## Nb6Pd3Au (Amm2)
DFT (PBEsol) results
heat of formation: -0.25 eV atom⁻¹

## 2H-ZnS, initially wurtzite
PET-OMAD-S (machine-learned potential) results
heat of formation: -0.83 eV atom⁻¹
measured: ZnS (phase not stated): formation enthalpy -205.6 kJ/mol (298 K)

## ZrSb2O6F2 (P-3m1)
r2SCAN+D3(BJ) results
heat of formation: -2.13 eV atom⁻¹

## C6H4Br2O2Se (Pc)
PBEsol+D3 results
remark: doubtful: it includes the strain energy of another functional's geometry
heat of formation: -0.13 eV atom⁻¹